Computed values

According to DFT (r2SCAN), Ni2ZnAl (Fm-3m) has a bulk modulus of 174 GPa.
At the DFT-PBE level, GdNi2Ge2 (I4/mmm) shows a formation energy of -0.7 eV/atom.
At the DFT (r2SCAN) level, Tl4HgSeS2 (Ibam) shows an electronic permittivity by r2SCAN of 12.26.
At the DFT (r2SCAN) level, CeHgF6 (Pmn21) shows a shear modulus of 31 GPa and a Young's modulus of 84 GPa.
According to r2SCAN+U+rVV10, FeWCl5 (C2/m) has a theoretical band gap of 2.9 eV.
According to DFT (r2SCAN), Na2CaHg3Tl3 (P63/mcm) has a formation energy of -0.3 eV/atom.
At the DFT (r2SCAN) level, Sc2MnSi2 (C2/m) shows a magnetic moment of 0.0 μB/atom.
At the r2SCAN+U level, La2MnAlO6 (P21/c) (remark: the magnetic order is undecided) shows a magnetic moment of 0.4 μB/atom.